First-principles data

Within LAK on r2SCAN geometries, an O atom (bonded to 1 In, 2 Ga and 1 Zn; 3.44 Å from the defect) at interstitial H (charge +1; as a hydroxyl; nearest metals Zn at 2.2 Å, Ga at 2.4 Å, In at 2.7 Å, Ga at 2.8 Å and In at 2.9 Å) in amorphous-phase InGaZnO₄ (remark: such values missed their lab check; a learned potential made the glass) is found to have a NQCC C_Q for ¹⁷O of -2.31 MHz.